Compound & Symmetry & Case & Theory & Result \\
\hline
Ti2Pt2GeSi & Pmn21 & - & MACE-MPA-0 (machine-learned potential) & cell volume per atom 15.4 Å^3/atom \\
ScGaAl2O6 & Cm & - & PBEsol & electron band mass 0.43 m0 \\
Fe$_3$Ni$_3$AlSb & Amm2 & +1.5% biaxial strain in (001), no Poisson relaxation & PBE & D(E) averaged from about 0.2 eV below to about 0.2 eV above E$_F$ 0.836 states/eV per atom; spin polarization around the Fermi energy -33.42 %; largest local magnetic moment (spin contribution) 2.111 μB \\
InGa2As2Bi & P3m1 & - & PET-OMAD-S (machine-learned potential) & C44 21.66 GPa \\